Ta5Fe (space group C2/m) | r2SCAN (remark: metallic, and in good metals electrons carry most of the heat) | bulk/shear modulus ratio: 3.02 | longitudinal speed of sound: 4.20 km s⁻¹ | v_t: 2.01 km s⁻¹ | Debye velocity: 2.26 km s⁻¹ | T_D: 263 K | κ_min: 0.70 W/(m K)
Cu2C2N3H2Br2 (space group C2/c) | r2SCAN | bulk/shear modulus ratio: 3.44 | longitudinal speed of sound: 3.22 km s⁻¹ | v_t: 1.48 km s⁻¹ | Debye velocity: 1.66 km s⁻¹ | T_D: 203 K | κ_min: 0.58 W/(m K)